Computed values

DFT-HSE06 run on Zr₂N (#141), O dopant on a N site, 1/10 substitution finished: electronic DOS in a window of about ±0.4 eV centered on the Fermi energy = 0.339 states/eV per atom
DFT (LDA) run on CdHg₃Zn₆S₁₀ (#6) (remark: doubtful: it includes the strain energy of another functional's geometry) finished: formation enthalpy = -0.75 eV per atom
DFT-PBEsol run on Hf₄CuZn (#123), (110) surface plane, 4.5 Å thick film finished: surface energy = 1.98 J/m²
DFT-PBEsol run on K₃Ta₂PbO₉ (#164), neutral vacant K site (site 1 of 2), 30-atom supercell finished: electronic DOS in a window of about ±0.4 eV centered on the Fermi energy = 0.553 states/eV per atom
DFT-HSE06 run on Sn3O4 (Pbam), (100) surface, 18.2 Å film finished: theoretical electronic band gap = 1.57 eV [lab value: bulk Sn3O4 (phase not stated): band gap = 2.9 eV (approximate value)]
DFT-HSE06 run on NiAuSn₄ (#14), (001) surface plane, 13.2 Å thick film finished: WF = 4.44 eV
DFT-HSE06 run on Fe₈Sn (#139), (001) surface plane, 7.1 Å thick film finished: WF = 4.40 eV
HSE03 run on Zr₄CSb₂As, thin film exposing the (112̄0) face, ~7 Å thick, outermost Sb replaced by P finished: electronic DOS in a window of about ±0.2 eV centered on the Fermi energy = 0.575 states/eV per atom